Crystal & Space group & Case & Theory & Unit-cell edge length a [Å] & Lattice parameter b [Å] & Unit-cell edge length c [Å] & avg. dopant–NN distance (11 neighbors) [Å] & Change in average atomic volume [%] \\
\hline
ordered Ti₅Ge₁.₅Si₁.₅ & Amm2 & substitutional Sb on the Si site (site 2 of 2), substitution level 1/6 & DFT (r2SCAN) & 5.182 & 13.10 & 7.529 & 2.830 & 1.856 \\